Computed values

r2SCAN ΔSCF on r2SCAN+rVV10 geometries predicts that a surface Mg atom (bonded to 5 O, and to N of the adsorbate; level with the adsorbate-free surface's top heavy atom) beside intact adsorbed trisilylamine on bare MgO(100) (coverage 0.71 per nm²) (remark: its lab check passed, but had no case like this; its calibration, in a metal, may not carry over; at best metastable, as a reacted form is lower) has a Mg 2p3/2 binding energy (referenced to the vacuum level of the adsorbate-free surface, calibrated to one measured line) of 53.76 eV.